Calculated properties

Pt4CuAgGa2 in Cmmm by r²SCAN+D3(BJ)-ATM (remark: doubtful: the cell and its end members may not have kept one structure) → ΔH_mix relative to Pt2CuGa (I4/mmm) and Pt2AgGa (I4/mmm) 11.83 meV/atom